Simulation summary

Calculations on tetragonal Ru-Sn compound RuSn₂ (No. 140) (ε_biax = +2% in the (110) plane) with GGA-PBEsol (remark: without LO-TO splitting) yield a highest optical phonon frequency at Γ of 221 cm^-1.
With PET-MAD-S 1.6 (machine-learned potential), we obtain for rhombohedral beryllium mercury zinc sulfide BeHg₂Zn₂S₅ (No. 160) (remark: without LO-TO splitting) a highest optical phonon frequency at Γ of 617 cm^-1.
With PET-OMAD-S (machine-learned potential), we obtain for tetragonal palladium nickel germanide PdNiGe (No. 129) (ε_biax = +1.5% in the (110) plane) (remark: without LO-TO splitting) a highest optical phonon frequency at Γ of 296 cm^-1.
With GGA-PBEsol, we obtain for Sr2ScNbO6 (R-3) (remark: without LO-TO splitting) a highest optical phonon frequency at Γ of 809 cm^-1.